DFT results

Within GGA-PBE, orthorhombic F1 O1 V1 in Fddd, no. 70 is found to have a bulk modulus of 175 GPa. CeOF2 in P21/c was studied in r²SCAN, where its bulk modulus equals 124 GPa. Within r²SCAN+rVV10, MnPO4 in C2221 is found to have a bulk modulus of 34 GPa. Within r²SCAN, tetragonal Re1 Ti2 in I4/mmm, no. 139 is found to have a bulk modulus of 166 GPa. Within r²SCAN+rVV10, CsAg2Te2 in I4/mmm is found to have a bulk modulus of 28 GPa. Within r²SCAN, tetragonal B3 Re3 V2 in I4cm, no. 108 is found to have a bulk modulus of 338 GPa. La2CdBi4 in I-4m2 (no spin) was studied in r²SCAN, where its bulk modulus equals 47 GPa. tetragonal Ir3 Ni4 Re1 in P-4m2, no. 115 was studied in GGA-PBE, where its bulk modulus equals 286 GPa. LiIrPtGa4 in P4/mmm was studied in r²SCAN, where its bulk modulus equals 141 GPa. Within r²SCAN, hexagonal H1 Sc1 Te1 in P-6m2, no. 187 is found to have a bulk modulus of 80 GPa. orthorhombic Nd1 O4 Ta1 in Pnma, no. 62 was studied in r²SCAN+rVV10, where its bulk modulus equals 130 GPa. triclinic F6 Pb1 Sn1 Tl2 in P1, no. 1 was studied in r²SCAN+rVV10, where its bulk modulus equals 26 GPa. FeNiAl2 in Fm-3m (no spin) was studied in r²SCAN, where its bulk modulus equals 189 GPa. UNCl in P4/nmm was studied in r²SCAN, where its bulk modulus equals 85 GPa. tetragonal Be1 Pt2 in I4/mmm, no. 139 was studied in r²SCAN, where its bulk modulus equals 241 GPa. Within r²SCAN, hexagonal Ge1 P2 Pd3 Ti3 in P-62m, no. 189 is found to have a bulk modulus of 176 GPa. Within r²SCAN, orthorhombic Au5 Ga2 Nb1 in Pmc2_1, no. 26 (no spin) is found to have a bulk modulus of 127 GPa. Within r²SCAN, Ca3NiMn6O16 in Cm is found to have a bulk modulus of 103 GPa. Within r²SCAN, cubic In1 Sc2 Zn1 in Fm-3m, no. 225 is found to have a bulk modulus of 77 GPa. Within r²SCAN+rVV10, monoclinic F3 Sn1 Tl1 in Cm, no. 8 is found to have a bulk modulus of 22 GPa. cubic Fe4 Hf1 P12 in Im-3, no. 204 was studied in r²SCAN, where its bulk modulus equals 172 GPa. Within r²SCAN, IrCuAu2Be2 in P4/mmm is found to have a bulk modulus of 175 GPa. orthorhombic B2 Eu1 H2 Rh3 in Cmmm, no. 65 was studied in r²SCAN, where its bulk modulus equals 182 GPa. Within GGA-PBE, Ruddlesden-Popper Sr3Mn2O7 (no spin) is found to have a bulk modulus of 148 GPa. Within r²SCAN+rVV10, triclinic F1 O3 Se1 Tl1 in P-1, no. 2 is found to have a bulk modulus of 24 GPa. trigonal Lu2 O2 Te1 in P-3m1, no. 164 was studied in r²SCAN, where its bulk modulus equals 112 GPa. Tc3Rh in P63/mmc was studied in r²SCAN, where its bulk modulus equals 305 GPa. Within r²SCAN+rVV10, orthorhombic Br4 Mg1 Tl2 in Cmmm, no. 65 is found to have a bulk modulus of 18 GPa. Within r²SCAN, C14 CrBe2 (no spin) is found to have a bulk modulus of 194 GPa. hexagonal Gd1 H1 S1 in P-6m2, no. 187 was studied in r²SCAN, where its bulk modulus equals 94 GPa. Within r²SCAN, Gd3Mg4Ag8 in Fm-3m is found to have a bulk modulus of 66 GPa. Within GGA-PBE, rutile IrO2 is found to have a bulk modulus of 269 GPa.